Computed values

[LAK on r2SCAN geometries] InGaZnO4 in a low-density amorphous state at 5.24 g/cm³, O atom (bonded to 2 Ga and 1 Zn; 3.84 Å from the defect) at interstitial H (charge +1; as a hydroxyl; nearest metals Ga at 2.5 Å, Zn at 2.7 Å, In at 2.9 Å, Ga at 3.0 Å and In at 3.0 Å) (remark: such values missed their lab check; a learned potential made the glass): C_Q(¹⁷O) = 5.34 MHz